Calculated properties

* gaseous GaMe2(NEt2), name: (diethylamido)dimethylgallium: ωB97M-V//ωB97X-D3(BJ) (remark: the ion is at best metastable) excess-electron MO fraction outside the free atoms' occupied AO shells (optimized anion) 13 %, r_rms of the extra electron's orbital in the relaxed anion 2.5 Å
* gaseous Si(O)H2, name: dihydridooxosilicon: ωB97X-D3(BJ) harmonic vibrational frequency of mode 1 of 6 (ascending order) 700 1/cm, harmonic vibrational frequency of mode 2 of 6 (ascending order) 723 1/cm, harmonic vibrational frequency of mode 3 of 6 (ascending order) 1018 1/cm, harmonic vibrational frequency of mode 4 of 6 (ascending order) 1261 1/cm, harmonic vibrational frequency of mode 5 of 6 (ascending order) 2261 1/cm, harmonic vibrational frequency of mode 6 of 6 (ascending order) 2267 1/cm
* Ge(100)-(2×1)-H phase with all dimers doubly occupied as H–Ge–Ge–H, band of the Ge-N stretch of N bonded to two C and Ge (mixed with the skeletal bend at N bonded to two C and Ge; one mode per cell) at the reacting site after the step Ge-H* + SiMe3(NMe2) → Ge-NMe2* + SiHMe3, cell area 1.3 nm²: GGA-PBEsol (remark: not checked against measurements; the product may have lower forms) IR band intensity per simulation cell (electric field along the surface normal) 6.6 km/mol
* amorphous multicomponent oxide with In, Ga and Zn cations in a mole ratio of 1:3:6, O atom (bonded to 1 Ga and 2 Zn; 3.40 Å from the defect) at interstitial H (charge -1; as H on metal; nearest metals Zn at 1.7 Å, Zn at 1.7 Å, Zn at 2.9 Å, Ga at 3.0 Å and Zn at 3.3 Å): r²SCAN (remark: not checked against measurements; a learned potential made the glass; usually not the lowest form at this charge; includes a lasting rearrangement of the glass; without the cell's charged background, about 0.2 eV higher per unit of positive charge; with the core hole its sign may differ) initial-state O 1s core-level shift (CLS) from the mean O binding energy in the defect-free film -0.20 eV, O 1s binding energy shift in the initial-state approximation, relative to the same atom without the defect 0.06 eV
* bare Cu(111), reaction Hf(NEtMe)4 → C12H31HfN4* + H* (by C-H scission; Hf(NEtMe)4 = tetrakis(ethylmethylamido)hafnium) at a full inhibitor layer of pyridine (bound by pyridine → C5H4N* + ½ H2; 4.7 per nm²), less one molecule per cell,, 1.48 nm² cell, gas at 10 Pa: transition-state theory on r2SCAN+rVV10 (remark: not checked against measurements; assumes that the H is carried off; with estimated vibrations) base-10 logarithm of the per-site net rate in s⁻¹ at 150 °C, assuming no competing reactions -11.7, base-10 logarithm of the per-site net rate in s⁻¹ at 250 °C, assuming no competing reactions -10.3, base-10 logarithm of the per-site net rate in s⁻¹ at 350 °C, assuming no competing reactions -9.3
* cubic boron arsenide, interstitial Ni, neutral charge state: r²SCAN distance between Ni and its 4 nearest B neighbours 2.12 Å, distance between Ni and its 6 nearest As neighbours 2.46 Å
* La2Si2O7 in non-crystalline form, reaction Si-O + H2O → Si-OH + H-O of one molecule with one Si-O bond, one bond selected for low product energy, r = 1.62 Å, CN(attacked Si) = 4 O, CN(leaving O) = 1 Si + 2 La, angles to the bond at the leaving atom 100° and 145°: r2SCAN+rVV10 (remark: a learned potential made the glass) calculated electronic gap of the cell at k = 0 before the gas molecule enters 4.59 eV, calculated HOMO–LUMO gap of the reactant-complex cell at Γ 4.62 eV, calculated Γ–Γ gap of the periodic cell in the product configuration 4.72 eV
* gaseous RhMeF⁻, triplet, anion of: fluoro(methyl)rhodium: PBE0-D3(BJ)//ωB97X-D3(BJ) (remark: the singlet is spin-contaminated, so the true gap is probably about twice this) E(singlet) − E(triplet) 0.37 eV
* amorphous multicomponent oxide with In, Ga and Zn cations in a mole ratio of 1:2:1, O atom (neighbours Ga at 1.83 Å (which has 4 O), Ga at 1.90 Å (4 O), Zn at 2.08 Å (4 O); 2.48 Å from the defect) at an O vacancy (charge +2; the missing O was bonded to 1 In, 2 Ga and 1 Zn; nearest metals Ga at 2.4 Å, Zn at 2.5 Å, In at 2.5 Å, Ga at 2.8 Å and Ga at 3.6 Å), 1 eV smearing, energy calibration from the experimental ZnO peak position: r2SCAN with a full core hole (remark: not checked against measurements; a learned potential made the glass) peak absorption cross section at the oxygen K edge (1st peak out of 2) 1.13 Mb, O K-edge XAS intensity at the top of peak 2 of 2 (as a cross section) 0.33 Mb
* MeCHO adsorbed on bare Mo(110), adsorbed as the whole molecule, 0.89 per square nanometre: rev-vdW-DF2 shortest O(adsorbate)-Mo(surface) bond length 2.08 Å
* gaseous TaO2(OH), name: hydroxodioxotantalum: ωB97X-D3(BJ) shortest centre–ligand Ta–O bond distance 1.735 Å, maximum Ta–O distance (central atom to ligand) 1.923 Å, smallest O–Ta–O valence angle 109 deg, maximum bond angle θ(O-Ta-O) 112 deg
* the gas-phase reaction [Ag(NEtMe)]2 → 2 Ag(NEtMe): r2SCAN-D4//PBE0-D3(BJ) (remark: not checked against measurements) reaction enthalpy for dissociation at 298 K 191.3 kJ/mol